{"compound": "M-phase (P21/c) ZrO2 (-101) film with 8 layers of metal ions and vacuum on both sides", "system": "with 3 × (O replaced by 2 F) on each face per 35 Å² cell", "method": "r²SCAN+rVV10", "remark": "the same calculation in HSE06 missed its lab check; the k-mesh can miss a band edge", "ionization energy (IE) from the bulk VBM to the mean vacuum level of the two faces [eV]": 8.38}